First-principles data

When a sheet of As4Se3S3 is calculated with r2SCAN (remark: doubtful), the ionization potential is 5.88 eV.

When Sr2NbSnO6 (P4/mmm) is calculated with MACE-MPA-0 (machine-learned potential), the shear modulus (Hill average) is 70.49 GPa, the Young's modulus (Hill average) is 179.2 GPa, the elastic constant C11 is 260.7 GPa, the elastic constant C12 is 61.09 GPa, the elastic constant C13 is 66.99 GPa and the elastic constant C33 is 262.2 GPa.

When CaC2-type BaO2 (+2% (110) biaxial strain) is calculated with MACE-MPA-0 (machine-learned potential), the energy relative to the unstrained cell is 6.564 meV/atom and the mean in-plane stress, positive in tension is 2.856 GPa.

When AlNbAs2Cl2 (P2/m) (external pressure of 8 GPa) is calculated with PBE+D3(BJ), the calculated band gap is 0.00 eV.

When a sheet of ZrSSe is calculated with PBEsol (remark: without LO-TO splitting), the top optical phonon is 320 cm⁻¹.

When TaNb2MoCo8 (R3m) (+1% (0001) biaxial strain) is calculated with PBEsol, the lattice constant a is 4.723 Å, the lattice constant c is 22.77 Å, the density is 10.58 g/cm³, the mean distance to the nearest neighbour is 2.441 Å, the shortest distance from Nb to its first shell of neighbours is 2.645 Å and the longest distance from Nb to its first shell of neighbours is 2.961 Å.

When fluorite-type CoSi2 (Fm-3m) (+1.5% biaxial strain in the (001) plane, other dimensions held) is calculated with PBE, the density of states within about 0.2 eV of the Fermi level is 0.365 states/eV per atom, the mean Fermi velocity is 7.144 10⁵ m/s, the energy relative to the unstrained cell is 6.542 meV/atom and the mean in-plane stress, positive in tension is 5.340 GPa.

We ran PBE+D3(BJ) on ordered In0.25Ga0.75Se0.75S0.25 (P3m1) (external pressure of 1 GPa) and found that its volume is 24.0 Å³ per atom.

We ran PBEsol on a nanosheet of ordered W0.5Mo0.5Te2 and found that its electron affinity is 3.67 eV.

We ran r2SCAN on a sheet of WReSe4 and found that its work function is 4.28 eV.

We ran r2SCAN on RuNiGe2 (Pmn21) and found that its volume is 14.1 Å³ per atom.

We ran PBE+D3(BJ) on Te-I and found that its lowest optical phonon at the zone centre (negative if imaginary) is 80.93 cm⁻¹.